Simulation summary

When RbK2Br3 (P1) is calculated with r2SCAN meta-GGA, the formation energy from the elements is -2.05 eV/atom.

We ran DFT (PBEsol) on a neutral vacant zirconium site (16-fold site) in C2SiZr4 (#11) (28-atom cell) and found that its D(E) averaged from about 0.4 eV below to about 0.4 eV above E_F is 0.506 states/eV per atom.

We ran MACE-MPA-0 (machine-learned potential) on CsI2Li (#129) (remark: without LO-TO splitting) and found that its highest Γ-point phonon frequency is 300 cm-1.

When the (110) surface of HfRuFeGa (F-43m) (4.3 Å film) is calculated with HISS, the D(E) averaged from about 0.2 eV below to about 0.2 eV above E_F is 0.318 states/eV per atom, the spin polarization P close to the Fermi level is 1.52 % and the max. atomic spin moment m_s is 3.209 μB.

We ran BEEF-vdW on a boron-on-carbon substitution (site 1 of 4) in C7GeSi8 (#38) (1 in 14) and found that its substitutional energy is 1.00 eV.

We ran PBEsol+DMFT on a copper-on-nickel substitution in rutile nickelous fluoride (#136) (1 in 8) and found that its long-time d-shell moment in the paramagnet (maximum over sites) is 1.933 μB and its largest equal-time local magnetic moment of any d shell is 1.950 μB.

When a zirconium-on-lanthanum substitution in Cu4LaRh2 (#139) (1 in 4) is calculated with r2SCAN meta-GGA, the substitutional energy is 0.52 eV.

We ran vdW-DF2 on Br2La2Sb (#164) and found that its D(E) averaged from about 0.4 eV below to about 0.4 eV above E_F is 0.553 states/eV per atom.